Computed values

Formula, Space group, System, Theory, Remark, Result
PdSeO3, P21/m, -, r2SCAN+rVV10, -, density 5.16 g/cm^3; energy relative to competing phases 5 meV per atom; cohesion energy 3.84 eV/atom
Sr2MnOS3, P-1, -, DFT-r2SCAN, -, density 3.67 g/cm^3; energy relative to competing phases 74 meV per atom; cohesion energy 4.64 eV/atom
HfMgZn2, P3, -, DFT-r2SCAN, the magnetic order is undecided, net magnetic moment μ 0.22 μ_B/atom
ScHf3N5, P-1, -, DFT-r2SCAN, -, heat of formation -1.92 eV/atom
NiPd3, P63/mmc, -, DFT-PBEsol, -, net magnetic moment μ 0.46 μ_B/atom
O6Ru2Ti, P42/mnm, -, DFT-r2SCAN, -, net magnetic moment μ 0.00 μ_B/atom
BiFr3KPt2Sb3, Pm, (10-1)-oriented surface, r2SCAN+rVV10, -, surface energy 0.26 J m-2
Ga2O4SeTi, Pnma, -, r2SCAN+U+rVV10, -, heat of formation -2.23 eV/atom
CoF6Zn2, P-421m, -, r2SCAN+U, -, density 4.84 g/cm^3; energy relative to competing phases 0 meV per atom
NbO(PO4), P41212, -, DFT-HSE06, -, computed band gap 4.17 eV
NaCaSb, Pnma, -, the relaxation of a second structure type (r2SCAN), -, "Eg (DFT, ZrBeSi-type) 0.42 eV"
CuInO(AsO4), P21/c, -, r2SCAN+rVV10, -, maximum local magnetic moment 0.69 μB; magnetic polarization J 0.00 T; ferromagnetic stabilization energy relative to the lowest competing magnetic order -10 meV per magnetic atom
CuIrO2, Cm, non-spin-polarized, DFT-r2SCAN, -, density 10.53 g/cm^3; cohesion energy 4.79 eV/atom; D(EF) 0.557 per eV per atom
LaCo6Si6, R-3m, no spin, DFT-r2SCAN, -, heat of formation -0.27 eV/atom
MnRe4, R-3m, -, DFT-r2SCAN, -, density 18.20 g/cm^3; energy relative to competing phases 43 meV per atom; cohesion energy 6.65 eV/atom; D(EF) 0.59 per eV per atom
Fe2(S2)(SO4)2·22H2O, P-1, -, r2SCAN+rVV10, -, heat of formation -1.10 eV/atom